DFT results

According to r²SCAN+rVV10, the reaction Zr* + 4 F* + CO(g) → Zr vacancy + ZrF4(CO)(g) at a top Zr atom (originally bonded to 6 F; already out on the surface, 6.4 Å from its lattice site) on fluorinated monoclinic ZrO2(-111), with 18.0 F per nm² (in a rebuilt form of the surface, 1.33 nm² cell) (remark: not checked against measurements; the surface has many rebuilt forms, and lower ones may exist; the surface is metastable, as it has a lower form) has an overall reaction energy, normalised to the number of atoms removed of 2.19 eV.
At the r²SCAN+rVV10 level, the reaction Sn* + 4 F* + 4 H2(g) → Sn vacancy + SnH4(g) + 4 HF(g) at a top Sn atom (originally bonded to 5 O and 1 F) on fluorinated rutile SnO2(110), with 9.3 F per nm² (1.29 nm² cell) (remark: this method missed its lab check on which materials etch; sensitive to the slab's thickness; the last uptake includes an O atom's return to its site) shows an overall reaction energy, normalised to the number of atoms removed of 7.51 eV.
At the HSE06-D3(BJ)//r²SCAN+rVV10 level, the reaction Hf* + 4 F* + 2 SiH4(g) → Hf vacancy + HfH2F2(g) + 2 SiH3F(g) at a top Hf atom (originally bonded to 6 F) on amorphous HfOF2 (1.39 nm² cell) (remark: r2SCAN+rVV10 missed its lab check on which materials etch; one site of one small amorphous model) shows an overall reaction energy, normalised to the number of atoms removed of 4.65 eV.
According to rev-vdW-DF2//r²SCAN+rVV10, the reaction Al* + 3 F* + 2 N2H4(g) → Al vacancy + AlF3(N2H4)2(g) at a top Al atom (originally bonded to 6 F) on α-AlF₃(011̄2) at the hexacoordinated surface site (1.92 nm² cell) (remark: not checked against measurements) has an overall reaction energy, normalised to the number of atoms removed of 2.13 eV.